DFT results

crystal, space group, system, method, remark, result
elemental rhodium, "Fm-3m, cubic", "(111) cleavage through a layer of substitutional Pt on Rh sites, Pt areal density 4.0 nm⁻², i.e. 1 per 4 in-plane primitive cells, uncharged cell, interlayer spacing 2.19 Å at the cut", r2SCAN meta-GGA, r2SCAN probably overstates the clean faces' magnetism, decohesion energy for complete rigid separation 4.349 J/m²
"GaAs(100)-(2×2), ending in As dimers with one H each", -, "N atom (in C5H16NSi, which has no bond to the surface; bonded to H, 2 C and Si) of reacted SiMe3(NMe2) (turned into C5H16NSi (with H from the slab, with no bond to the surface)), coverage 0.78 per nm²", HSE06 ΔSCF on r2SCAN+rVV10 geometries, "its lab check passed, but had no case like this; other products may be lower", "EB(N 1s) (adsorbate-free surface E_vac = 0, calibrated to one experimental line) 406.19 eV"
hydroxylated (0001) surface of wurtzite ZnO with 5.6 bridging OH groups per nm², -, "O atom (bonded to C, and to Zn of the surface; O-C 1.17 Å, O-surface Zn 2.27 Å) of intact adsorbed Mo(CO)6, θ = 0.92 nm⁻²", PBEsol ΔSCF on r2SCAN+rVV10 geometries, not checked against measurements; the slab has an unscreened polarization field; a bond of the surface opens, core-level O 1s binding-energy shift relative to O bonded to C in gaseous hexacarbonylmolybdenum -3.65 eV
titanium(IV) carbide, "Fm-3m, cubic", "Be diffusing by the vacancy mechanism, substitutional on the C site, paired with V_C", r2SCAN meta-GGA, not checked against measurements; activation energies built on it missed their lab check, "migration energy for three-dimensional diffusion 2.32 eV; E_saddle,max (solute hops) − E_min (solute–vacancy pair) 1.19 eV"
amorphous InGaZnO_x (In/Ga/Zn molar ratio 1/4/1), -, "O atom (bonded to 3 Ga at 1.89 to 1.90 Å), quenched structure 5, no defects", r2SCAN meta-GGA, such values missed their lab check; a learned potential made the glass, ¹⁷O quadrupolar coupling constant C_Q 6.02 MHz; quadrupole asymmetry parameter η 0.27
alpha-aluminum(III) oxide, -, "La–Zr complex (La_Al–Zr_Al), charge 0, spin 1/2, about C3 symmetry, nucleus: Al with 6 O at 1.84 to 2.01 Å, 3.56 Å from the atom with the most spin, mean of 3 alike", r2SCAN on HSE06 geometries, -, ²⁷Al CQ -4.31 MHz; net unpaired spin inside the atomic Voronoi polyhedron 0.001 electrons
monoclinic zirconium(IV) oxide, "P21/c, monoclinic", "F–F complex (F_O–F_i), charge +1, spin 1/2, on the O site with 3 Zr at a mean 2.09 Å, about C1 symmetry, nucleus: Zr with 7 O at 2.06 to 2.32 Å and 1 F at 2.18 Å, 2.24 Å from the atom with the most spin", DD-PBE0 on HSE06 geometries, the isotropic part lacks core polarization, ⁹¹Zr anisotropic hyperfine coupling constant b (A∥ = a + 2b) -1.31 MHz
"OSiMe3- and OH-terminated amorphous SiO2 (2.1 and 2.1 per nm², respectively)", -, "surface C atom (bonded to 3 H, and to C of the adsorbate; 0.1 Å below the adsorbate-free surface's top heavy atom) beside reacted acetylacetone (enol) (turned into C6H11O2 (with CH3 from the slab, on Si)), θ = 0.69 nm⁻²", r2SCAN+rVV10, "one small patch, and a learned potential made the glass; the surface is metastable, as it has a lower form; other products may be lower", r(C-H) 1.09 Å; d(C_surf–C_ads) 1.52 Å
NiSi, Pnma, "interstitial O, another low site, O next to 3 Si, host Ni displaced off the lattice sites, 1.17 Å from the nearest ideal Ni site", r2SCAN meta-GGA, -, O Bader charge -1.72 e; O Bader volume 10.9 Å3
amorphous Ga-Zn oxide (Ga:Zn = 2:1), -, "O atom (bonded to 2 Ga and 2 Zn; 3.68 Å from the defect) at an O vacancy holding one H (charge +1; as H on metal; the missing O was bonded to 2 Ga and 1 Zn; nearest metals Zn at 1.9 Å, Ga at 2.0 Å, Ga at 2.5 Å, Ga at 3.1 Å and Ga at 3.2 Å)", r2SCAN meta-GGA, "not checked against measurements; a learned potential made the glass; without the cell's charged background, about 0.2 eV higher per unit of positive charge; with the core hole its sign may differ", "O 1s binding energy shift in the initial-state approximation, relative to the O mean in the pristine film 0.54 eV; initial-state O 1s core-level shift (CLS) from the same atom's binding energy in the pristine structure 0.21 eV"
"the aqueous conversion of [Zr(C2H3O2)(OH)(H2O)5]²⁺ (dodecahedral, singlet, ligand bound by 2 carboxyl O) to [Zr(C2H3O2)(OH)(H2O)4]²⁺ (pentagonal bipyramidal, singlet, ligand bound by 2 carboxyl O)", -, "balanced by liquid water; ligand, in any protonation state: acetate", PBE0-D3(BJ)/SMD//B3LYP-D4 with no outer waters, not checked against measurements, Gibbs energy change under standard-state conditions at 25 °C -6.3 kJ mol⁻¹
ordered Ga0.125Al0.875N, "Cm, monoclinic", "Au-on-Al substitution (Au_Al), chemically ordered alloy, 2a site, 4 N neighbors, mean bond length 1.90 Å", DD-RSH-CAM, "spin-orbit coupling matters here, and is left out; less sure for a partly filled d or f shell", ε(+/0) − Ev 1.64 eV; Ec − ε(+/0) 4.35 eV; ε(0/-) − Ev 2.42 eV; Ec − ε(0/-) 3.57 eV; ε(-/2-) − Ev 3.21 eV; Ec − ε(-/2-) 2.78 eV
a-MgSiO3, -, "one Ne atom, at one cell's bottleneck, in a ring of 2 Mg, 3 Si and 5 O atoms, centred 2.03 Å from the nearest atom of the undisturbed glass, closest contact Ne to O 2.31 Å", rev-vdW-DF2 on r2SCAN+rVV10 geometries, not checked against measurements; a learned potential made the glass; bonds of the glass change, "activation energy of permeability (peak of the lowest-barrier path across the glass, gas-phase reference) 1.40 eV; migration barrier from the lowest-energy site to the highest saddle point on the most favorable path through the glass 1.29 eV"
baddeleyite-type hafnium(IV) oxide, -, "W–vacancy complex (W_Hf–V_O), O site, CN = 3 (Hf), d_avg = 2.08 Å, M = 2 μB (q = 0), 3 μB (q = -1), metastable at q = 0", r2SCAN meta-GGA, "from an extrapolated curve; such barriers missed their lab check, and real ones can be far lower", classical electron capture barrier at charge 0 from the configuration coordinate diagram 0.01 eV
gallium monophosphide, -, "Si–vacancy complex (Si_Ga–V_P), charge -1, spin 1/2, about C1 symmetry, nucleus: Ga with 3 P at 2.40 to 2.55 Å and 1 Ga at 2.69 Å, 3.45 Å from the atom with the most spin", DD-PBE0 on HSE06 geometries, "a lower, rearranged state exists; the isotropic part lacks core polarization", ⁶⁹Ga isotropic hyperfine coupling 230 MHz; dipolar hyperfine coupling T(⁶⁹Ga) (A∥ = A_iso + 2T) 6.08 MHz
the product complex of the gas-phase reaction Hf(N(CH3)2)3Cp + HOSiH2OSiH2OH → Hf(OSiH2OSiH2OH)(N(CH3)2)2Cp + HN(CH3)2, -, singlet; path: direct proton transfer from the second OH; second reactant: a molecular model of a pair of neighbouring silanols; surface modeled: silica, PBE0-D3(BJ)//ωB97X-D3(BJ), not checked against measurements, enthalpy relative to the separated reactants at 298 K -173.7 kJ mol⁻¹
wurtzite Zn0.67Mg0.33O with Ce on 2.08% of the cation sites and compensating vacancies on 2.08% of the cation sites, -, "stress-free, one quasi-random Zn30Mg16CeO48 cell", r2SCAN+rVV10, -, effective CN of Ce 4.4
amorphous In-Ga-Zn oxide (In:Ga:Zn = 2:1:1), -, "O atom (bonded to 3 In and 1 Zn; to 2 In and 1 Zn without the defect; 3.20 Å from the defect) at an O vacancy with one H 2.6 Å away (charge -1; as H on metal; the missing O was bonded to 1 In, 1 Ga and 2 Zn; the metals nearest to the vacant site are Ga at 1.6 Å, In at 1.7 Å, Zn at 2.2 Å, Zn at 2.3 Å and Zn at 3.6 Å)", HSE06 on r2SCAN geometries, "such values missed their lab check; a learned potential made the glass; metals trap two of the electrons, and in HSE06 such forms are almost never as stable as charge +1", ¹⁷O quadrupolar coupling constant C_Q 4.39 MHz
hexagonal La2O3(0001) with 3.3 HBr nm⁻² adsorbed on the initially clean surface, -, 1.20 nm² surface cell, rev-vdW-DF2//r2SCAN+rVV10, "a rebuilt layer, which a real surface needn't reach", "vacuum potential energy step change from the unmodified surface, relative to the deep-slab potential 0.73 eV"
intermediate minimum on the potential energy surface for the gas-phase ligand exchange RhF6 + SiCl4 → RhClF5 + SiCl3F, -, "S = 3/2, reacting bonds limited to Rh-F (old) and Si-F (new)", r2SCAN-D4//ωB97X-D3(BJ), not checked against measurements, enthalpy relative to the separated reactants at 298 K 3.2 kJ mol⁻¹
dissociation of adsorbed O3 into adsorbed O2 and O on O-precovered Ir(111) (9.7 O atoms per nm²), -, surface cell area 1.03 nm², r2SCAN+rVV10//rev-vdW-DF2, "the same calculation in rev-vdW-DF2 missed its lab check on clean surfaces' barriers; the layer rearranges into a higher form than its reference, and a lower one may exist; the search may have missed a lower arrangement of the layer; the barrier may be too low, as DFT didn't follow the whole path; any barrier to entering the layer is left out", transition-state energy relative to the gas-phase reactant -1.91 eV
polar Pca2₁ phase of Hf0.5Zr0.5O2 with 12.5 cat.% Gd and F on 6.25% of anion sites, -, "zero external stress, random alloy modelled by one Hf14Zr14Gd4O60F4 SQS", DFT (PBEsol), -, "tr(ε^S)/3 (static, relative) 23.4; static dielectric constant along the long a axis at fixed strain 20.9; εb at fixed strain (static) 24.5; εcc(0) at fixed strain, c being the polar axis 24.9"
hydroxylated β-Ga2O3(010) with 5.8 terminal and 5.8 bridging OH/nm², -, "reaction O-ZnCl* + H2O → O-Zn(OH)* + HCl (co-reactant's ligand exchange; following O-H* + ZnCl2 → O-ZnCl* + HCl; the grafted Zn is bonded to one O and two OH of the surface), 1.37 nm² surface cell", r2SCAN+rVV10, the reference surface relaxed to a lower form, "ΔE_ZPE of the intrinsic activation barrier (adsorbed state → TS) -0.13 eV; zero-point vibrational contribution to the energy of the activated complex, relative to the separated reactants -0.01 eV; zero-point energy correction to the adsorption energy before reaction 0.12 eV; difference in zero-point energy between the separated products and the separated reactants (products minus reactants) -0.04 eV"
Ta5N6, P63/mcm, Pd on N's site, optB86b-vdW on r2SCAN geometries, not checked against measurements, solution energy of Pd relative to bulk Pd and N2 3.72 eV